Calculated properties

1. hexagonal Zr12Ge5C8 (space group P-62m, No. 189): r2SCAN density 6.56 g/cm^3, signed distance to the hull of all other phases (positive above) 26 meV per atom, atomisation energy per atom 6.85 eV atom⁻¹, density of states at the Fermi energy 0.25 per eV per atom